{"formula": "bixbyite In2O3", "sg": "Ia-3", "case": "Tc on In's site, charge +2, spin 1, on the In site with 6 O at a mean 2.19 Å, about C2 symmetry, nucleus: In with 6 O at 2.12 to 2.36 Å, 3.87 Å from the atom with the most spin, mean of 2 alike", "xc": "DD-PBE0 on HSE06 geometries", "C_Q(¹¹⁵In) [MHz]": 234, "spin density integrated over the atom's Voronoi cell [electrons]": 0.002}